Compound & Symmetry & experimental value & Method & Result \\
\hline
calcite-type indium(III) borate & R$\bar{3}$c & band gap 5.3 eV (calcite type, powder) & GW (G₀W₀@PBE) & calculated band gap 4.89 eV \\
alpha-caesium lead triiodide & Pm$\bar{3}$m & - & r2SCAN & hole eff. mass (directional harmonic avg.) 0.155 m₀ \\